DFT results

We ran HSE06 on a nearest-neighbor Sn_Hf–Vac_O pair in monoclinic HfO2 (P21/c) (charge -1, spin 1/2, on the O site with 3 Hf at a mean 2.08 Å, about C1 symmetry, nucleus: O with 3 Hf at 2.09 to 2.14 Å and 1 Sn at 2.44 Å, 2.44 Å from the atom with the most spin) and found that its principal component of A(¹⁷O) with the smallest absolute value is -56.5 MHz, its principal component of A(¹⁷O) with the second-largest magnitude is -56.7 MHz, its ¹⁷O HFC principal value A_ii (greatest in magnitude) is -76.5 MHz and its core-polarization contribution to the ¹⁷O isotropic hyperfine coupling constant is 4.42 MHz.

We ran HSE06 on a nearest-neighbor Ge_Al–Vac_O pair in alpha-Al2O3 (R-3c) (charge -2, spin 1/2, about C1 symmetry, nucleus: O with 3 Al at 1.77 to 1.85 Å, 2.41 Å from the atom with the most spin) and found that its principal component of A(¹⁷O) with the smallest absolute value is -75.1 MHz, its principal component of A(¹⁷O) with the second-largest magnitude is -75.3 MHz, its ¹⁷O HFC principal value A_ii (greatest in magnitude) is -115 MHz and its core-polarization contribution to the ¹⁷O isotropic hyperfine coupling constant is 9.76 MHz.

When a nearest-neighbor Al_Si–N_O pair in alpha-quartz SiO2 (P3221) (charge 0, spin 1, about C1 symmetry, nucleus: O with 2 Si at 1.59 to 1.62 Å, 2.68 Å from the atom with the most spin) is calculated with HSE06, the principal component of A(¹⁷O) with the smallest absolute value is 1.59 MHz, the principal component of A(¹⁷O) with the second-largest magnitude is 2.85 MHz, the ¹⁷O HFC principal value A_ii (greatest in magnitude) is -6.79 MHz and the core-polarization contribution to the ¹⁷O isotropic hyperfine coupling constant is 2.73 MHz.